| Formula | Symmetry | Method | Remark | Result |
|---|---|---|---|---|
| cubic PbHg₃Te₄ | Pm3̄m | optB88-vdW | - | density of states within about 0.2 eV of the Fermi level 0.583 states/eV per atom |
| trigonal Pb₂SnS₃ | P3̄m1 | DFT (LDA) | - | calculated band gap 0.00 eV |
| triclinic C₁₆H₂₀S₂ | P1̄ | SCC-DFTB+LJ (tight binding) | - | calculated smallest direct gap 2.590 eV |
| monoclinic ordered Ge₀.₅Si₀.₅O₂ | C2 | DFT-PBEsol | doubtful | mean distance to the nearest neighbour 1.650 Å |